crystal  symmetry  system  functional  near-Fermi-level density of states (DOS, window half-width ≈ 0.4 eV) [states/eV per atom]
SSe₃TaW  P3̄m1  neutral Cuᵢ, calculated in a cell of 36 atoms  r2SCAN  0.365